First-principles data

RPBE//r2SCAN+rVV10 gives the reaction Si3H8(g) → Si2H5* + SiH3* (dissociative adsorption) at two bonded surface atoms (bare Si and bare Si) on otherwise H-passivated Si(110) surface (slab model with a 1.25 nm² lateral cell) (remark: r2SCAN+rVV10 missed its lab check on barriers; a lower path may exist) an activation barrier (from the adsorbed state) of 0.47 eV, a transition-state energy (relative to the separated reactants) of 0.71 eV, a reverse barrier of 2.08 eV and an overall barrier (largest rise from any state to a later one) of 0.71 eV.
r2SCAN+rVV10 gives the reaction O-H* + MoO2(acac)2 → O-MoO2(acac)* + Hacac (MoO2(acac)2 = bis(acetylacetonato)dioxomolybdenum) on amorphous Ta$_2$O$_5$ surface with an OH density of 4.7 nm⁻² (1.27 nm² of surface per supercell) (remark: this method missed its lab check on barriers; a higher saddle may lie on the way; a lower path may exist; one patch of a glass that a learned potential made; the slab has a lower form) an activation barrier (from the adsorbed state) of 0.24 eV and a transition-state energy (relative to the separated reactants) of -1.71 eV.